DFT results

HSE06 run on rhombohedral Sc2GeAt2 (R-3m) finished: computed least direct gap = 1.26 eV, computed band gap with spin-orbit coupling = 0.00 eV